Relaxed structures from a DFT study of perovskite BaZrO3 with 2 Er for Zr and 1 O vacancy in 8 formula units; lowest arrangement found, stress-free

They can include metastable forms, forms that only their symmetry keeps from distorting, and reference structures, such as a clean host or a free molecule. Many lattices were held, and may come from another functional. Learned potentials proposed many of the starting structures, and made any amorphous part.

A crystal, started in the perovskite structure (Ba8Er2Zr6O23), loosely relaxed in PBEsol with the lattice free:
{"group": "Pm", "cell": {"a": 8.379, "b": 8.451, "c": 8.418, "beta": 90.13}, "sites": [["Ba", "2c", 0.5119, 0.2592, 0.0027], ["Ba", "2c", 0.5125, 0.254, 0.4989], ["Ba", "2c", 0.9883, 0.2594, 0.5021], ["Ba", "2c", 0.999, 0.2572, 0.9964], ["Er", "1a", 0.248, 0, 0.7358], ["Er", "1a", 0.7558, 0, 0.2418], ["O", "1a", 0.0199, 0, 0.1773], ["O", "1a", 0.1968, 0, 0.495], ["O", "1a", 0.4861, 0, 0.2535], ["O", "1a", 0.5056, 0, 0.7061], ["O", "1a", 0.7043, 0, 0.9878], ["O", "1a", 0.7914, 0, 0.5033], ["O", "1a", 0.9971, 0, 0.7986], ["O", "1b", 0.0022, 0.5, 0.7324], ["O", "1b", 0.0028, 0.5, 0.2741], ["O", "1b", 0.2327, 0.5, 0.0064], ["O", "1b", 0.271, 0.5, 0.5041], ["O", "1b", 0.5014, 0.5, 0.2358], ["O", "1b", 0.5038, 0.5, 0.7683], ["O", "1b", 0.7338, 0.5, 0.5023], ["O", "1b", 0.7633, 0.5, 0.0004], ["O", "2c", 0.2514, 0.2471, 0.2407], ["O", "2c", 0.2567, 0.2536, 0.7822], ["O", "2c", 0.7529, 0.2528, 0.7462], ["O", "2c", 0.7537, 0.2578, 0.2566], ["Zr", "1a", 0.244, 0, 0.2694], ["Zr", "1a", 0.7526, 0, 0.7493], ["Zr", "1b", 0.2515, 0.5, 0.25], ["Zr", "1b", 0.2541, 0.5, 0.755], ["Zr", "1b", 0.7516, 0.5, 0.7504], ["Zr", "1b", 0.7532, 0.5, 0.2507]]}

A crystal, started in the perovskite structure (Ba8Er2Zr6O23), relaxed in PBEsol with the lattice free:
{"group": "Pmm2", "cell": {"a": 8.359, "b": 8.445, "c": 8.404}, "sites": [["Ba", "2g", 0, 0.258, 0.4971], ["Ba", "2g", 0, 0.2611, 0.0078], ["Ba", "2h", 0.5, 0.2512, 0.0069], ["Ba", "2h", 0.5, 0.2561, 0.4921], ["Er", "2e", 0.2618, 0, 0.7451], ["O", "1a", 0, 0, 0.2089], ["O", "1b", 0, 0.5, 0.2642], ["O", "1b", 0, 0.5, 0.7254], ["O", "1c", 0.5, 0, 0.2841], ["O", "1c", 0.5, 0, 0.6961], ["O", "1d", 0.5, 0.5, 0.2278], ["O", "1d", 0.5, 0.5, 0.7707], ["O", "2e", 0.1951, 0, 0.494], ["O", "2e", 0.2751, 0, 0.0054], ["O", "2f", 0.2304, 0.5, 0.0026], ["O", "2f", 0.2736, 0.5, 0.4993], ["O", "4i", 0.224, 0.2543, 0.7547], ["O", "4i", 0.2544, 0.2515, 0.2522], ["Zr", "2e", 0.2466, 0, 0.2516], ["Zr", "2f", 0.2468, 0.5, 0.751], ["Zr", "2f", 0.2514, 0.5, 0.2508]]}

A crystal, started in the perovskite structure (Ba8Er2Zr6O23), relaxed in r2SCAN+rVV10 with the lattice free:
{"group": "Pmm2", "cell": {"a": 8.389, "b": 8.468, "c": 8.442}, "sites": [["Ba", "2g", 0, 0.2582, 0.4953], ["Ba", "2g", 0, 0.2589, 0.0077], ["Ba", "2h", 0.5, 0.2516, 0.0049], ["Ba", "2h", 0.5, 0.2556, 0.4945], ["Er", "2e", 0.2606, 0, 0.7458], ["O", "1a", 0, 0, 0.2186], ["O", "1b", 0, 0.5, 0.2586], ["O", "1b", 0, 0.5, 0.7334], ["O", "1c", 0.5, 0, 0.2769], ["O", "1c", 0.5, 0, 0.7083], ["O", "1d", 0.5, 0.5, 0.2341], ["O", "1d", 0.5, 0.5, 0.7638], ["O", "2e", 0.2014, 0, 0.4944], ["O", "2e", 0.2625, 0, 0.0049], ["O", "2f", 0.2382, 0.5, 0.0021], ["O", "2f", 0.2673, 0.5, 0.4988], ["O", "4i", 0.2262, 0.2544, 0.7529], ["O", "4i", 0.2539, 0.2515, 0.2515], ["Zr", "2e", 0.2466, 0, 0.2516], ["Zr", "2f", 0.2467, 0.5, 0.7506], ["Zr", "2f", 0.2517, 0.5, 0.2502]]}

A crystal, started in the perovskite structure (Ba8Er2Zr6O23), relaxed in LDA with the lattice free:
{"group": "Pmm2", "cell": {"a": 8.287, "b": 8.383, "c": 8.334}, "sites": [["Ba", "2g", 0, 0.258, 0.4973], ["Ba", "2g", 0, 0.2604, 0.0077], ["Ba", "2h", 0.5, 0.2509, 0.0064], ["Ba", "2h", 0.5, 0.2559, 0.4923], ["Er", "2e", 0.2614, 0, 0.7451], ["O", "1a", 0, 0, 0.2069], ["O", "1b", 0, 0.5, 0.2662], ["O", "1b", 0, 0.5, 0.7213], ["O", "1c", 0.5, 0, 0.2861], ["O", "1c", 0.5, 0, 0.6943], ["O", "1d", 0.5, 0.5, 0.2245], ["O", "1d", 0.5, 0.5, 0.7732], ["O", "2e", 0.1933, 0, 0.4944], ["O", "2e", 0.2773, 0, 0.0054], ["O", "2f", 0.2276, 0.5, 0.0025], ["O", "2f", 0.2764, 0.5, 0.4995], ["O", "4i", 0.2231, 0.2541, 0.7553], ["O", "4i", 0.2548, 0.2513, 0.2525], ["Zr", "2e", 0.2468, 0, 0.2519], ["Zr", "2f", 0.2469, 0.5, 0.7511], ["Zr", "2f", 0.2515, 0.5, 0.2509]]}
